DFT results

a 2-atom Ni cluster on a θ-TaN(0001) slab whose next N plane is replaced entirely by NH (unreacted with the surface) was studied in RPBE (remark: the same calculation in r2SCAN+rVV10 missed its lab check; rests on an intact structure that is metastable against reacting with the surface; an idealized termination), where its energy of the heaped or upright form less the flat-lying form equals -0.56 eV.

Al3 cluster on freestanding monolayer MoS2 with one in 16 top S atoms missing (unreacted with the surface) was studied in r2SCAN+rVV10 (remark: this method missed its lab check; only one of the forms has an atom in the vacancy; a much lower form may have been missed; the flat form isn't level), where its energy of the heaped or upright form less the flat-lying form equals 2.49 eV.

a 2-atom Cu nanocluster on OH- and H-functionalized Si(100)-(2×1) (one of each per dimer, all OH along one edge of the row) (unreacted with the surface) was studied in DFT-PBEsol (remark: the same calculation in r2SCAN+rVV10 missed its lab check; an atom lies within the surface), where its energy of the heaped or upright form less the flat-lying form equals 0.14 eV.

a 4-atom aluminum cluster adsorbed on the hydrogen-passivated 4H-SiC(0001) surface (one H per outermost Si) (unreacted with the surface) was studied in rev-vdW-DF2 (remark: the same calculation in r2SCAN+rVV10 missed its lab check; a larger cell may hold a lower, longer shape), where its energy of the heaped or upright form less the flat-lying form equals 0.38 eV.

Within DFT-PBEsol, In_3/AlN(10-10) (clean surface) (unreacted with the surface) (remark: the same calculation in r2SCAN+rVV10 missed its lab check) is found to have an energy of the heaped or upright form less the flat-lying form of 0.96 eV.

Within rev-vdW-DF2, a 3-atom Pd cluster on monolayer h-BN (unreacted with the surface) (remark: the same calculation in r2SCAN+rVV10 missed its lab check) is found to have an energy of the heaped or upright form less the flat-lying form of -0.36 eV.

Within DFT-PBEsol, a 4-atom Rh cluster on Ag(111) (unreacted with the surface) (remark: the same calculation in r2SCAN+rVV10 missed its lab check; its magnetic state differs between methods) is found to have an energy of the heaped or upright form less the flat-lying form of 0.94 eV.

Within DFT-PBEsol, a 4-atom Al cluster on bare β-Mo2N(001) (unreacted with the surface) (remark: the same calculation in r2SCAN+rVV10 missed its lab check) is found to have an energy of the heaped or upright form less the flat-lying form of 1.37 eV.

Within r2SCAN+rVV10, the W_4 cluster on a 1T-HfS2 monolayer (unreacted with the surface) (remark: this method missed its lab check; rests on an intact structure that is metastable against reacting with the surface; the flat form isn't level) is found to have an energy of the heaped or upright form less the flat-lying form of -0.22 eV.

a 3-atom Cu cluster on Al(111) (unreacted with the surface) was studied in RPBE (remark: the same calculation in r2SCAN+rVV10 missed its lab check), where its energy of the heaped or upright form less the flat-lying form equals 1.02 eV.

Within r2SCAN+rVV10, a 4-atom W cluster on TiN(111), with a full layer of O in the places of the next N, and H on one O in three (unreacted with the surface) (remark: this method missed its lab check; a much lower form may have been missed; rests on an intact structure that is metastable against reacting with the surface; the flat form may be barely stable, or a saddle; an idealized termination) is found to have an energy of the heaped or upright form less the flat-lying form of -3.64 eV.

a 5-atom W cluster on hydroxylated α-Al2O3(0001), with 15.3 bridging OH per nm² (unreacted with the surface) was studied in DFT-PBEsol (remark: the same calculation in r2SCAN+rVV10 missed its lab check; may include a change of the surface itself; rests on an intact structure that is metastable against reacting with the surface), where its energy of the heaped or upright form less the flat-lying form equals -4.39 eV.

monolayer WSe2 with an adsorbed Sb_5 cluster (unreacted with the surface) was studied in r2SCAN+rVV10 (remark: this method missed its lab check), where its energy of the heaped or upright form less the flat-lying form equals -0.93 eV.

Within r2SCAN+rVV10, a 4-atom Ir cluster on bare WC(0001), ending in W (unreacted with the surface) (remark: this method missed its lab check; a larger cell may hold a lower, longer shape) is found to have an energy of the heaped or upright form less the flat-lying form of 3.03 eV.

Within r2SCAN+rVV10, a 3-atom Pt cluster on bare ZrN(100) (unreacted with the surface) (remark: this method missed its lab check; the program warned about an electronic state) is found to have an energy of the heaped or upright form less the flat-lying form of 0.44 eV.

Within r2SCAN+rVV10, Ni ad-cluster of 5 atoms on Ti(0001) (unreacted with the surface) (remark: this method missed its lab check; the slab's magnetism may be an artefact) is found to have an energy of the heaped or upright form less the flat-lying form of 2.04 eV.

Within rev-vdW-DF2, a 4-atom Ni cluster on graphene (unreacted with the surface) (remark: the same calculation in r2SCAN+rVV10 missed its lab check) is found to have an energy of the heaped or upright form less the flat-lying form of -0.82 eV.

Al_5/GaN(10-10) (clean surface) (unreacted with the surface) was studied in rev-vdW-DF2 (remark: the same calculation in r2SCAN+rVV10 missed its lab check), where its energy of the heaped or upright form less the flat-lying form equals 1.18 eV.

Within DFT-PBEsol, monolayer MoSe2 with an adsorbed Ni_6 cluster (unreacted with the surface) (remark: the same calculation in r2SCAN+rVV10 missed its lab check; the flat form isn't level) is found to have an energy of the heaped or upright form less the flat-lying form of -0.39 eV.

a 3-atom Ru cluster on bare NiAl(110) (unreacted with the surface) was studied in RPBE (remark: the same calculation in r2SCAN+rVV10 missed its lab check; its magnetic state differs between methods), where its energy of the heaped or upright form less the flat-lying form equals 1.35 eV.

Cu ad-cluster of 6 atoms on Pt(111) (unreacted with the surface) was studied in r2SCAN+rVV10 (remark: this method missed its lab check; the program warned about an electronic state), where its energy of the heaped or upright form less the flat-lying form equals 0.88 eV.

Within DFT-PBEsol, a 4-atom Rh cluster on β-Si3N4(10-10) with 4.5 NH2 and 4.5 NH per nm² (unreacted with the surface) (remark: the same calculation in r2SCAN+rVV10 missed its lab check; may include a change of the surface itself; an atom lies within the surface; a lower flat form between the capping groups may have been missed; the flat form isn't level) is found to have an energy of the heaped or upright form less the flat-lying form of -1.12 eV.

Ru6 cluster on Ru(0001) (unreacted with the surface) was studied in r2SCAN+rVV10 (remark: this method missed its lab check), where its energy of the heaped or upright form less the flat-lying form equals 1.64 eV.

an W_3 cluster adsorbed on the α-cristobalite SiO2(101) surface at a coverage of 4.9 single silanols/nm² (unreacted with the surface) was studied in DFT-PBEsol (remark: the same calculation in r2SCAN+rVV10 missed its lab check; may include a change of the surface itself; rests on an intact structure that is metastable against reacting with the surface; the flat form isn't level), where its energy of the heaped or upright form less the flat-lying form equals -0.44 eV.